DFT results

Crystal; Space group; Functional; Result
TlNp2Cl7; No. 12; r2SCAN+U; "closest Np–Cl contact distance 2.75 angstrom; closest Tl–Cl contact distance 3.23 angstrom"
Ba2Au3AlSn4; No. 115; DFT (r2SCAN); ⟨ε2^inter⟩ (800–2500 nm) 22
CsRbH2; No. 123; r2SCAN+rVV10; "mh* (ab plane) 0.68 m_0; c-axis hole effective mass 1.3 m_0"
K3Cu2CrCl9; No. 164; r2SCAN+U; "closest Cu–Cl contact distance 2.36 angstrom; closest Cr–Cl contact distance 2.37 angstrom; closest K–Cl contact distance 3.40 angstrom"
huntite-type DyAl3(BO3)4; -; DFT (r2SCAN); energy offset between the first and second valence bands 0.03 eV
LaIr2Ge4; No. 62; DFT (r2SCAN); ρ × λ (worst axis) 62.0 ×10⁻¹⁶ Ω m²
CsVMoF6; Imma; r2SCAN+U shifted to the HSE06 gap; "refractive index n (λ → ∞) 1.55; ε∞ 2.40; refractive index at 589 nm 1.57; static electronic birefringence 0.021; double refraction for 589 nm light 0.030; photon energy at which the direct absorption coefficient reaches 1 μm⁻¹ 2.82 eV"
GdCo5P3; No. 62; DFT (r2SCAN); E_f -0.75 eV per atom